crystal, space group, case, theory, intraband plasma energy ħω_p [eV]
AcSbTe3S, P4/nmm, "wavelength: 850, thickness: 10", "r2SCAN+rVV10, from the optical spectrum", 7.21